Calculated properties

We ran LDA on YAg2In4 (P4/mmm) and found that its enthalpy of formation is -0.3 eV atom⁻¹.

We ran GGA-PBEsol on NaScCu2Cl6 (R-3) and found that its B_0 is 25 GPa.

When lithium hexafluorotitanate (Li2TiF6) (P-31m) is calculated with r²SCAN-L (remark: doubtful), the hole effective mass (harmonic mean over directions) is 2.151 m_e.

When lithium indium telluride (LiInTe2) (P-3m1) (at 4 GPa) is calculated with HSE, the calculated energy band gap is 0.7 eV. As measured, LiInTe2 (tetragonal, I-42d) at ambient pressure has a band gap of 1.5 eV (direct).